r²SCAN on HSE06 geometries run on hexagonal gallium(III) nitride, Mn at the Ga position adjacent to Sc at the Ga position, charge +1, spin 3/2, about Cs symmetry, nucleus: Mn with 4 N at 1.85 to 1.96 Å, part of the defect and with the most spin (remark: not checked against measurements) finished: manganese-55 quadrupolar coupling constant = -74.2 MHz